Simulation summary

When YAu3O6 (space group Pmmn) is calculated with r2SCAN+rVV10, the cell volume per atom is 13.9 Å^3/atom.

When trigonal Ba5Zr2P3 (space group P3m1) is calculated with r2SCAN meta-GGA, the mass density is 3.89 g/cm3, the ΔE vs. competing phases is 121 meV atom⁻¹, the cohesion energy is 4.03 eV/atom and the density of states at the Fermi level is 0.51 per eV per atom.

We ran r2SCAN+rVV10 on monoclinic Tl8In6Se11 (010) (space group Cm) and found that its surface energy is 0.44 J m-2.

We ran HSE06 hybrid DFT on rhombohedral Ca3LaAs3 (space group R3c) and found that its calculated minimum direct band gap is 1.60 eV.

When tetragonal Zr5GaBi2 (space group P4/mmm) is calculated with r2SCAN+rVV10, the magnetic moment per atom is 0.00 Bohr magnetons per atom.

We ran r2SCAN meta-GGA on orthorhombic TaMnB2 (space group Pnma) and found that its magnetic moment per atom is 0.00 Bohr magnetons per atom.

We ran HSE06 hybrid DFT on pyrite-type ReN2 and found that its calculated band gap is 0.97 eV.

When monoclinic Sr4O3 (space group C2/m) is calculated with r2SCAN meta-GGA, the ΔH_f is -2.51 eV/atom.

We ran r2SCAN meta-GGA on hexagonal Ni4Sb3Te2 (space group P-6m2) and found that its magnetic moment per atom is 0.00 Bohr magnetons per atom.

We ran r2SCAN meta-GGA on orthorhombic AuPO3 (space group Pnna) and found that its ΔH_f is -1.51 eV/atom.

We ran r2SCAN meta-GGA on PbCu6O8 (space group Fm-3m) and found that its mass density is 6.04 g/cm3, its ΔE vs. competing phases is 13 meV atom⁻¹ and its cohesion energy is 4.06 eV/atom. As measured, it has a density of 6.1 g/cm³ (murdochite, calculated from unit cell, X-ray).

When triclinic ScHf3N5 (space group P-1) is calculated with r2SCAN meta-GGA, the cell volume per atom is 12.8 Å^3/atom.